DFT results

Compound, Symmetry, System, Theory, Remark, Result
a-Al2O3 with an OH site density of 7.2 sites/nm², -, "reaction C3H9OSi* + H2 → C3H10OSi + H* at a full inhibitor layer of hexamethyldisilazane (bound by SiMe3(NHSiMe3) + H* → SiC3H9* + SiC3H11N; 2.7 per nm²), lateral cell area 1.11 nm², under 10 Pa of gas", transition-state theory on ωB97M-V//r²SCAN+rVV10, r2SCAN+rVV10 missed its lab check on layers' densities and losses; one patch of a glass that a learned potential made; the slab has a lower form, Arrhenius activation energy of the reaction from the adsorbed state (250 °C) 1.74 eV; log10 of the rate constant of the reaction from the adsorbed state in s⁻¹ (250 °C) -6.3; log10 of the reverse rate constant in s⁻¹ (250 °C) 6.7; Arrhenius activation energy of desorption of the gaseous product (250 °C) 1.25 eV; log10 of the rate constant of desorption of the gaseous product in s⁻¹ (250 °C) 6.3; log10 of the reaction probability per collision (250 °C) -20.0
the gas-phase dissociative ionization e⁻ + Mn(MeCp)(CO) → Mn(CO) + MeCp⁺ + 2 e⁻, -, -, r²SCAN-D4//ωB97X-D3(BJ), "not checked against measurements; a ground state's spin is unsure; a ligand is only loosely held, with no true bond", thermochemical threshold energy at 0 K 11.68 eV
gas-phase dissociative ionization e⁻ + Si(NEt2)(OMe)3 → Si(OMe)3 + NEt2⁺ (rearranged) + 2 e⁻, -, -, B2GP-PLYP-D3(BJ)//ωB97X-D3(BJ), not checked against measurements, thermochemical threshold energy at 0 K 9.41 eV
"unsupported w-ZnO(10-10) film (P6_3mc, 6 cation layers)", -, 5 adsorbed H2O per face in a 2×1 cell (34 Å²), r²SCAN+rVV10, the same calculation in HSE06 missed its lab check; some molecules are loosely bound and turn easily; sensitive to the arrangement of H; the k-mesh can miss a band edge, "ionisation energy (from the bulk band edge, mean of both faces) 6.33 eV"
diamond cubic Si, -, "C-vacancy complex, charge -1, spin 1/2, about Cs symmetry, nucleus: Si with 4 Si at 2.35 to 2.36 Å, 5.88 Å from the atom with the most spin", PBEsol on HSE06 geometries, the isotropic part lacks core polarization, isotropic ²⁹Si hyperfine coupling a -15.5 MHz; axial ²⁹Si hyperfine coupling b (A∥ = a + 2b) -1.82 MHz
4H-CSi, P6_3mc, "missing Si atom, at a cubic (k) Si lattice site, total spin moment 2 μB in the -2 charge state and 1 μB in the -3 charge state", DD-r²SCAN + one-dimensional multiphonon theory with HSE06 coupling, "from an extrapolated curve; such values missed their lab check badly, and real capture can be far faster", direct multiphonon capture cross-section at 300 K (electron capture at charge -2) 5.9e-21 cm²
the gas-phase dissociation RhCl(OH)⁻ → RhCl + OH⁻, -, -, ωB97M-V//ωB97X-D3(BJ), not checked against measurements, dissociation energy at 0 K 3.83 eV
isolated neutral Ne–La atom pair, -, "lowest state found, impact parameter b = 0, vs. Ecm", scalar-relativistic CCSD(T), "not checked against measurements; less sure, as one determinant describes the pair poorly", distance of closest approach (at 30 eV) 1.279 Å
isolated neutral Ge–Zr atom pair, -, "zero of energy at infinitely separated atoms, lowest electronic state obtained", scalar-relativistic ωB97M-V, not checked against measurements, interaction energy (0.7 Å apart) 610.7 eV; interaction energy (0.8 Å apart) 365.8 eV; interaction energy (0.9 Å apart) 230.9 eV; interaction energy (1 Å apart) 149.7 eV; interaction energy (1.1 Å apart) 97.91 eV; interaction energy (1.2 Å apart) 64.12 eV
gaseous TiCl3(OSiMe3), -, name: trichloro(trimethylsiloxo)titanium, ωB97M-V//ωB97X-D3(BJ), -, Ti 3d share of the extra electron's orbital in the relaxed anion 73 %; Cl 3p share of the extra electron's orbital in the relaxed anion 16 %; share of the extra electron's orbital in the relaxed anion that lies outside the free atoms' occupied shells 9 %; root-mean-square radius of the extra electron's orbital in the relaxed anion 1.3 Å
gas-phase SiH2Cl2 activation by RhCl(CO)2 through oxidative addition to yield Rh(SiH2Cl)Cl2(CO)2, -, -, r²SCAN-D4//ωB97X-D3(BJ), the same calculation in ωB97M-V missed its lab check on transition metals' reaction enthalpies, reaction enthalpy at 298 K -44.9 kJ/mol
InP, F-43m, "under (001)[110] shear, all other stress components relaxed", RPBE, -, true shear stress (at 1.4% shear strain) 0.56 GPa; true shear stress (at 3.5% shear strain) 1.40 GPa; true shear stress (at 7% shear strain) 2.75 GPa; true shear stress (at 10.5% shear strain) 4.04 GPa; true shear stress (at 14% shear strain) 5.23 GPa; true shear stress (at 17.5% shear strain) 6.26 GPa